{"compound": "hexagonal Cs2Sc18S21", "space_group": "No. 189", "method": "r²SCAN", "bulk modulus [GPa]": 72}